[PBEsol on HSE06 geometries] beta-Si3N4, Pt at an interstitial site (Pt_i), charge -1, spin 1/2, about C3h symmetry, nucleus: Pt with 9 N at 2.55 to 2.93 Å and 3 Si at 2.58 Å, part of the defect and with the most spin (remark: transition-metal guests' couplings missed their lab check; this charge is never the stable one; the orbital term is left out, and may be large): b(¹⁹⁵Pt) (A_∥ = a_iso + 2b) = 8.73 MHz